Calculated properties

Task: estimate the r2SCAN+rVV10 result for CsBrF [I4/mmm].
Answer: formation energy per atom -2.00 eV atom⁻¹

Q: What does r2SCAN+rVV10 give for BeGe2F6 [C2]?
A: The formation energy per atom is -2.61 eV atom⁻¹.

Q: What does r2SCAN+rVV10 give for Be3PoBr4 [P1]?
A: The formation energy per atom is -0.80 eV atom⁻¹.

Q: What does DFT (r2SCAN) give for Mg2Ho3P4 [R-3m]?
A: The formation energy per atom is -1.47 eV atom⁻¹.

Q: What does DFT (r2SCAN) give for lithium bisulfide [Ama2]?
A: The formation energy per atom is -0.87 eV atom⁻¹.
As measured, LiSH (phase not stated) has a formation enthalpy of -60.1 kcal/mol (298 K).

Task: estimate the r2SCAN+D3 result for BeNa2H4 [Fddd].
Answer: formation energy per atom -0.30 eV atom⁻¹

Task: estimate the DFT (r2SCAN) result for sodium aluminum hexafluoride [R-3] (no spin).
Answer: formation energy per atom -3.39 eV atom⁻¹
Experiment gives Na3AlF6 (P21/c) a formation enthalpy of -3.4258 eV/atom (298 K).

Task: estimate the hybrid DFT (HSE06) result for chalcopyrite magnesium silicon arsenide.
Answer: formation energy per atom -0.39 eV atom⁻¹

Task: estimate the r2SCAN+rVV10 result for SiBPF10 [Cm].
Answer: formation energy per atom -3.00 eV atom⁻¹

Q: What does r2SCAN+rVV10 give for KHf3Bi5 [P6/mmm] (no spin)?
A: The formation energy per atom is -0.27 eV atom⁻¹.

Task: estimate the r2SCAN+rVV10 result for BiScBr6 [R3].
Answer: formation energy per atom -1.38 eV atom⁻¹

Q: What does r2SCAN+rVV10 give for ThLa3 [P4/mmm]?
A: The formation energy per atom is 0.02 eV atom⁻¹.

Q: What does r2SCAN+rVV10 give for Sc2NCl2 [R-3m]?
A: The formation energy per atom is -2.34 eV atom⁻¹.

Q: What does DFT (PBEsol) give for PaCuCl6 [R-3]?
A: The formation energy per atom is -1.51 eV atom⁻¹.

Q: What does DFT (r2SCAN) give for Ca7SCl12 [R-3]?
A: The formation energy per atom is -2.69 eV atom⁻¹.

Task: estimate the r2SCAN+rVV10 result for Rb2Hg3Sn2F12 [C2/m].
Answer: formation energy per atom -2.46 eV atom⁻¹